Calculated properties

At the scalar-relativistic CCSD(T) level, an isolated neutral Na–Mo atom pair (lowest state found, referenced to the free atoms) (remark: not checked against measurements) shows an interaction potential at an internuclear distance of 0.25 Å of 5390.2 eV, an interaction potential at an internuclear distance of 0.3 Å of 3509.3 eV, an interaction potential at an internuclear distance of 0.35 Å of 2401.6 eV, an interaction potential at an internuclear distance of 0.4 Å of 1716.8 eV, an interaction potential at an internuclear distance of 0.45 Å of 1263.7 eV and an interaction potential at an internuclear distance of 0.5 Å of 935.7 eV.

At the scalar-relativistic LDA level, an isolated neutral Ga–Cd atom pair (lowest state found, referenced to the free atoms) (remark: not checked against measurements) shows an interaction potential at an internuclear distance of 0.7 Å of 684.8 eV, an interaction potential at an internuclear distance of 0.8 Å of 421.6 eV, an interaction potential at an internuclear distance of 0.9 Å of 266.4 eV, an interaction potential at an internuclear distance of 1 Å of 168.3 eV, an interaction potential at an internuclear distance of 1.1 Å of 105.0 eV and an interaction potential at an internuclear distance of 1.2 Å of 66.14 eV.

At the scalar-relativistic CCSD(T) level, an isolated neutral He–Mn atom pair (lowest state found, referenced to the free atoms) (remark: not checked against measurements) shows an interaction potential at an internuclear distance of 0.05 Å of 10026.7 eV, an interaction potential at an internuclear distance of 0.07 Å of 6346.4 eV, an interaction potential at an internuclear distance of 0.1 Å of 3756.1 eV, an interaction potential at an internuclear distance of 0.125 Å of 2650.2 eV, an interaction potential at an internuclear distance of 0.15 Å of 1966.8 eV and an interaction potential at an internuclear distance of 0.2 Å of 1180.5 eV.

At the scalar-relativistic r2SCAN level, an isolated neutral Zn–Br atom pair (lowest state found, referenced to the free atoms) (remark: not checked against measurements) shows an interaction potential at an internuclear distance of 0.25 Å of 10657.7 eV, an interaction potential at an internuclear distance of 0.3 Å of 6990.3 eV, an interaction potential at an internuclear distance of 0.35 Å of 4619.6 eV, an interaction potential at an internuclear distance of 0.4 Å of 3194.2 eV, an interaction potential at an internuclear distance of 0.45 Å of 2295.2 eV and an interaction potential at an internuclear distance of 0.5 Å of 1672.8 eV.

At the scalar-relativistic Hartree-Fock level, an isolated neutral Li–F atom pair (lowest state found, referenced to the free atoms) (remark: not checked against measurements) shows an interaction potential at an internuclear distance of 0.25 Å of 434.6 eV, an interaction potential at an internuclear distance of 0.3 Å of 286.4 eV, an interaction potential at an internuclear distance of 0.35 Å of 197.3 eV, an interaction potential at an internuclear distance of 0.4 Å of 141.9 eV, an interaction potential at an internuclear distance of 0.45 Å of 106.5 eV and an interaction potential at an internuclear distance of 0.5 Å of 83.22 eV.

According to scalar-relativistic r2SCAN, an isolated neutral Pd–Sb atom pair (lowest state found, referenced to the free atoms) (remark: not checked against measurements) has an interaction potential at an internuclear distance of 0.35 Å of 8911.9 eV, an interaction potential at an internuclear distance of 0.4 Å of 6154.8 eV, an interaction potential at an internuclear distance of 0.45 Å of 4451.4 eV, an interaction potential at an internuclear distance of 0.5 Å of 3315.5 eV, an interaction potential at an internuclear distance of 0.6 Å of 1889.2 eV and an interaction potential at an internuclear distance of 0.7 Å of 1084.8 eV.

At the scalar-relativistic Hartree-Fock level, an isolated pair of neutral Ge and Y atoms (lowest electronic state found, relative to the separate atoms) (remark: not checked against measurements) shows an interaction potential at an internuclear distance of 1.3 Å of 46.55 eV, an interaction potential at an internuclear distance of 1.4 Å of 31.35 eV, an interaction potential at an internuclear distance of 1.5 Å of 21.17 eV, an interaction potential at an internuclear distance of 1.6 Å of 14.32 eV, an interaction potential at an internuclear distance of 1.8 Å of 6.421 eV and an interaction potential at an internuclear distance of 2 Å of 2.688 eV.

At the scalar-relativistic CCSD(T) level, an isolated neutral Ca–Lu atom pair (lowest state found, referenced to the free atoms) (remark: not checked against measurements) shows an interaction potential at an internuclear distance of 1.6 Å of 15.32 eV, an interaction potential at an internuclear distance of 1.8 Å of 8.137 eV, an interaction potential at an internuclear distance of 2 Å of 4.516 eV, an interaction potential at an internuclear distance of 2.6 Å of 0.845 eV and an interaction potential at an internuclear distance of 2.8 Å of 0.444 eV.

According to scalar-relativistic Hartree-Fock, an isolated pair of neutral F and Fe atoms (lowest electronic state found, relative to the separate atoms) (remark: not checked against measurements) has an interaction potential at an internuclear distance of 0.125 Å of 11320.8 eV, an interaction potential at an internuclear distance of 0.15 Å of 8190.0 eV, an interaction potential at an internuclear distance of 0.2 Å of 4649.1 eV, an interaction potential at an internuclear distance of 0.25 Å of 2884.2 eV, an interaction potential at an internuclear distance of 0.3 Å of 1925.1 eV and an interaction potential at an internuclear distance of 0.35 Å of 1348.7 eV.

According to scalar-relativistic MP2, an isolated neutral Na–Cd atom pair (lowest state found, referenced to the free atoms) (remark: not checked against measurements) has an interaction potential at an internuclear distance of 0.5 Å of 1035.3 eV, an interaction potential at an internuclear distance of 0.6 Å of 587.7 eV, an interaction potential at an internuclear distance of 0.7 Å of 354.7 eV, an interaction potential at an internuclear distance of 0.8 Å of 225.2 eV, an interaction potential at an internuclear distance of 0.9 Å of 147.8 eV and an interaction potential at an internuclear distance of 1 Å of 96.42 eV.

At the scalar-relativistic LDA level, an isolated pair of neutral C and Te atoms (lowest electronic state found, relative to the separate atoms) (remark: not checked against measurements) shows an interaction potential at an internuclear distance of 0.15 Å of 10218.0 eV, an interaction potential at an internuclear distance of 0.2 Å of 5953.7 eV, an interaction potential at an internuclear distance of 0.25 Å of 3702.5 eV, an interaction potential at an internuclear distance of 0.3 Å of 2432.1 eV, an interaction potential at an internuclear distance of 0.35 Å of 1684.7 eV and an interaction potential at an internuclear distance of 0.4 Å of 1218.4 eV.

At the scalar-relativistic CCSD(T) level, an isolated system of two neutral sodium atoms (lowest state found, referenced to the free atoms) (remark: not checked against measurements) shows an interaction potential at an internuclear distance of 1.4 Å of 5.620 eV, an interaction potential at an internuclear distance of 1.5 Å of 3.801 eV, an interaction potential at an internuclear distance of 1.6 Å of 2.615 eV, an interaction potential at an internuclear distance of 1.8 Å of 1.232 eV, an interaction potential at an internuclear distance of 2 Å of 0.460 eV and an interaction potential at an internuclear distance of 2.2 Å of -0.036 eV.

According to scalar-relativistic r2SCAN, an isolated neutral Fe–Ag atom pair (lowest state found, referenced to the free atoms) (remark: not checked against measurements) has an interaction potential at an internuclear distance of 0.7 Å of 568.3 eV, an interaction potential at an internuclear distance of 0.8 Å of 331.5 eV, an interaction potential at an internuclear distance of 0.9 Å of 202.8 eV, an interaction potential at an internuclear distance of 1 Å of 128.1 eV, an interaction potential at an internuclear distance of 1.1 Å of 82.44 eV and an interaction potential at an internuclear distance of 1.2 Å of 52.96 eV.

According to scalar-relativistic LDA, an isolated pair of neutral Sr and I atoms (lowest electronic state found, relative to the separate atoms) (remark: not checked against measurements) has an interaction potential at an internuclear distance of 0.8 Å of 607.2 eV, an interaction potential at an internuclear distance of 0.9 Å of 385.6 eV, an interaction potential at an internuclear distance of 1 Å of 256.4 eV, an interaction potential at an internuclear distance of 1.1 Å of 175.9 eV, an interaction potential at an internuclear distance of 1.2 Å of 122.1 eV and an interaction potential at an internuclear distance of 1.3 Å of 85.41 eV.

At the scalar-relativistic PBE0 level, an isolated neutral N–Au atom pair (lowest state found, referenced to the free atoms) (remark: not checked against measurements) shows an interaction potential at an internuclear distance of 1.8 Å of -1.842 eV.

According to scalar-relativistic MP2, an isolated pair of neutral As and Cs atoms (lowest electronic state found, relative to the separate atoms) (remark: not checked against measurements) has an interaction potential at an internuclear distance of 2.2 Å of 1.837 eV, an interaction potential at an internuclear distance of 2.4 Å of 0.796 eV, an interaction potential at an internuclear distance of 2.6 Å of -0.032 eV and an interaction potential at an internuclear distance of 2.8 Å of -0.560 eV.

According to scalar-relativistic Hartree-Fock, an isolated neutral F–Sr atom pair (lowest state found, referenced to the free atoms) (remark: not checked against measurements) has an interaction potential at an internuclear distance of 0.15 Å of 11270.9 eV, an interaction potential at an internuclear distance of 0.2 Å of 6614.7 eV, an interaction potential at an internuclear distance of 0.25 Å of 4201.4 eV, an interaction potential at an internuclear distance of 0.3 Å of 2762.7 eV, an interaction potential at an internuclear distance of 0.35 Å of 1882.0 eV and an interaction potential at an internuclear distance of 0.4 Å of 1326.9 eV.

According to scalar-relativistic PBE0, an isolated neutral In–Re atom pair (lowest state found, referenced to the free atoms) (remark: not checked against measurements) has an interaction potential at an internuclear distance of 0.4 Å of 8125.2 eV, an interaction potential at an internuclear distance of 0.45 Å of 5612.7 eV, an interaction potential at an internuclear distance of 0.5 Å of 3994.1 eV, an interaction potential at an internuclear distance of 0.6 Å of 2177.2 eV, an interaction potential at an internuclear distance of 0.7 Å of 1247.3 eV and an interaction potential at an internuclear distance of 0.8 Å of 731.2 eV.

According to scalar-relativistic ωB97M-V, an isolated neutral Kr–Pd atom pair (lowest state found, referenced to the free atoms) (remark: not checked against measurements) has an interaction potential at an internuclear distance of 0.7 Å of 812.3 eV, an interaction potential at an internuclear distance of 0.8 Å of 501.6 eV, an interaction potential at an internuclear distance of 0.9 Å of 307.9 eV, an interaction potential at an internuclear distance of 1 Å of 189.2 eV, an interaction potential at an internuclear distance of 1.1 Å of 118.2 eV and an interaction potential at an internuclear distance of 1.2 Å of 75.11 eV.

According to scalar-relativistic LDA, an isolated pair of neutral Si and Hg atoms (lowest electronic state found, relative to the separate atoms) (remark: not checked against measurements) has an interaction potential at an internuclear distance of 0.6 Å of 900.3 eV, an interaction potential at an internuclear distance of 0.7 Å of 538.1 eV, an interaction potential at an internuclear distance of 0.8 Å of 335.5 eV, an interaction potential at an internuclear distance of 0.9 Å of 209.8 eV, an interaction potential at an internuclear distance of 1 Å of 131.1 eV and an interaction potential at an internuclear distance of 1.1 Å of 82.64 eV.

According to scalar-relativistic r2SCAN, an isolated neutral Cr–Fe atom pair (lowest state found, referenced to the free atoms) (remark: not checked against measurements) has an interaction potential at an internuclear distance of 1.8 Å of -0.040 eV and an interaction potential at an internuclear distance of 2 Å of -0.662 eV.

At the scalar-relativistic CCSD(T) level, an isolated pair of neutral Ag and Sn atoms (lowest electronic state found, relative to the separate atoms) (remark: not checked against measurements) shows an interaction potential at an internuclear distance of 1.5 Å of 29.30 eV, an interaction potential at an internuclear distance of 1.6 Å of 18.43 eV, an interaction potential at an internuclear distance of 1.8 Å of 6.524 eV, an interaction potential at an internuclear distance of 2 Å of 1.442 eV, an interaction potential at an internuclear distance of 2.2 Å of -0.673 eV and an interaction potential at an internuclear distance of 2.4 Å of -1.468 eV.

According to scalar-relativistic Hartree-Fock, an isolated neutral Fe–Pd atom pair (lowest state found, referenced to the free atoms) (remark: not checked against measurements) has an interaction potential at an internuclear distance of 0.3 Å of 7720.7 eV, an interaction potential at an internuclear distance of 0.35 Å of 5187.9 eV, an interaction potential at an internuclear distance of 0.4 Å of 3605.5 eV, an interaction potential at an internuclear distance of 0.45 Å of 2581.8 eV, an interaction potential at an internuclear distance of 0.5 Å of 1901.6 eV and an interaction potential at an internuclear distance of 0.6 Å of 1021.0 eV.

At the scalar-relativistic CCSD(T) level, an isolated pair of neutral Se and Au atoms (lowest electronic state found, relative to the separate atoms) (remark: not checked against measurements) shows an interaction potential at an internuclear distance of 0.5 Å of 3189.8 eV, an interaction potential at an internuclear distance of 0.6 Å of 1679.0 eV, an interaction potential at an internuclear distance of 0.7 Å of 956.2 eV, an interaction potential at an internuclear distance of 0.8 Å of 576.5 eV, an interaction potential at an internuclear distance of 0.9 Å of 355.6 eV and an interaction potential at an internuclear distance of 1 Å of 220.7 eV.

At the scalar-relativistic PBE0 level, an isolated pair of neutral Si and Cs atoms (lowest electronic state found, relative to the separate atoms) (remark: not checked against measurements) shows an interaction potential at an internuclear distance of 1.2 Å of 75.14 eV, an interaction potential at an internuclear distance of 1.3 Å of 52.63 eV, an interaction potential at an internuclear distance of 1.4 Å of 36.49 eV, an interaction potential at an internuclear distance of 1.5 Å of 25.07 eV, an interaction potential at an internuclear distance of 1.6 Å of 17.11 eV and an interaction potential at an internuclear distance of 1.8 Å of 7.789 eV.

According to scalar-relativistic CCSD(T), an isolated neutral Fe–I atom pair (lowest state found, referenced to the free atoms) (remark: not checked against measurements) has an interaction potential at an internuclear distance of 2 Å of 0.396 eV.

At the scalar-relativistic CCSD(T) level, an isolated neutral B–Cs atom pair (lowest state found, referenced to the free atoms) (remark: not checked against measurements) shows an interaction potential at an internuclear distance of 1.2 Å of 31.02 eV, an interaction potential at an internuclear distance of 1.3 Å of 20.81 eV, an interaction potential at an internuclear distance of 1.4 Å of 14.02 eV, an interaction potential at an internuclear distance of 1.5 Å of 9.520 eV, an interaction potential at an internuclear distance of 1.6 Å of 6.498 eV and an interaction potential at an internuclear distance of 1.8 Å of 2.949 eV.

According to scalar-relativistic Hartree-Fock, an isolated neutral Sn–Re atom pair (lowest state found, referenced to the free atoms) (remark: not checked against measurements) has an interaction potential at an internuclear distance of 0.4 Å of 8249.0 eV, an interaction potential at an internuclear distance of 0.45 Å of 5703.1 eV, an interaction potential at an internuclear distance of 0.5 Å of 4069.4 eV, an interaction potential at an internuclear distance of 0.6 Å of 2227.0 eV, an interaction potential at an internuclear distance of 0.7 Å of 1279.0 eV and an interaction potential at an internuclear distance of 0.8 Å of 753.7 eV.

According to scalar-relativistic r2SCAN, an isolated neutral I–Re atom pair (lowest state found, referenced to the free atoms) (remark: not checked against measurements) has an interaction potential at an internuclear distance of 0.9 Å of 494.8 eV, an interaction potential at an internuclear distance of 1 Å of 316.2 eV and an interaction potential at an internuclear distance of 1.1 Å of 205.2 eV.

According to scalar-relativistic PBE0, an isolated neutral N–Rb atom pair (lowest state found, referenced to the free atoms) (remark: not checked against measurements) has an interaction potential at an internuclear distance of 1.6 Å of 2.551 eV, an interaction potential at an internuclear distance of 1.8 Å of 1.193 eV, an interaction potential at an internuclear distance of 2 Å of -0.229 eV and an interaction potential at an internuclear distance of 2.2 Å of -0.857 eV.

According to scalar-relativistic LDA, an isolated pair of neutral Be and B atoms (lowest electronic state found, relative to the separate atoms) (remark: not checked against measurements) has an interaction potential at an internuclear distance of 0.25 Å of 381.2 eV, an interaction potential at an internuclear distance of 0.3 Å of 258.9 eV, an interaction potential at an internuclear distance of 0.35 Å of 181.1 eV, an interaction potential at an internuclear distance of 0.4 Å of 130.2 eV, an interaction potential at an internuclear distance of 0.45 Å of 96.24 eV and an interaction potential at an internuclear distance of 0.5 Å of 73.06 eV.

At the scalar-relativistic Hartree-Fock level, an isolated neutral Si–Rh atom pair (lowest state found, referenced to the free atoms) (remark: not checked against measurements) shows an interaction potential at an internuclear distance of 1.8 Å of 1.276 eV and an interaction potential at an internuclear distance of 2 Å of 0.003 eV.